First-principles data

Task: estimate the DFT-r2SCAN result for TiPt2Cu (Pmmn).
Answer: EFG tensor eigenvalue V_zz for Ti 1.84 ×10²¹ V/m², η_Q(Ti) 0.45, magnitude of the Ti quadrupole coupling constant 11.0 MHz, highest zero-field quadrupole resonance frequency of the Ti nuclei 2.31 MHz, EFG tensor eigenvalue V_zz for Cu 3.15 ×10²¹ V/m² and η_Q(Cu) 0.06